At the HSE06 hybrid DFT level, SiHS (Fdd2) shows a theoretical direct gap Eg^dir of 4.52 eV.

At the HSE06 hybrid DFT level, LaCl2F (No. 15) shows a theoretical direct gap Eg^dir of 6.53 eV.

According to HSE06 hybrid DFT, CuVS2 (P31m) has a theoretical direct gap Eg^dir of 1.04 eV.

According to r2SCANh, Cs2PoBr6 (No. 225) has a theoretical direct gap Eg^dir of 3.63 eV and a crystallographic density Dx of 4.58 g/cm^3. In the lab, Cs2PoBr6 (Fm-3m) shows a density of 4.75 g/cm³ (face-centered cubic).

According to HSEsol, AgCd2GaS4 (I-4) has a theoretical direct gap Eg^dir of 1.91 eV, a crystallographic density Dx of 4.84 g/cm^3 and a formation energy ΔEcp relative to the most competing phases of 11 meV per atom. Experiment gives AgCd2GaS4 (orthorhombic) a density of 4.7557 g/cm³ (X-ray density from lattice parameters). Experiment gives AgCd2GaS4 (orthorhombic, Pmn21) an optical gap of 2.15 eV (300 K).

According to HSE06 hybrid DFT, Sr3VN3 (No. 63) has a theoretical direct gap Eg^dir of 2.25 eV.

At the r2SCAN+U level, Ba2FeRuO6 (No. 187) shows a theoretical direct gap Eg^dir of 1.28 eV.

According to HSE06 hybrid DFT, Cu4SnP10 (No. 160) has a theoretical direct gap Eg^dir of 1.49 eV.